PBEsol ΔSCF on r2SCAN geometries gives a Zr atom (bonded to 7 O at 2.01 to 2.79 Å and 1 N at 2.64 Å; 2.7 Å into the monoclinic ZrO2(010) from the electrode's outer plane) in a stack of TiN(001)/m-ZrO₂(010)/TiN(001) stack (remark: atoms' shifts narrowly missed their lab check; one small model of the interface; the stack has a lower, rebuilt form; the stack's own moments are left out; a final state screened by an electron from the metal, up to 1 eV under the poorly screened one; the oxide's binding energies are probably too high) a Zr 3d binding-energy shift from gaseous ZrF₄ (Fermi-level reference for the solid, vacuum-level reference for the gas) of -8.59 eV.